Simulation summary

Q: What does r²SCAN+rVV10 give for NbSn₂ in Fddd, #70?
A: The formation energy from the elements is -0.16 eV atom⁻¹.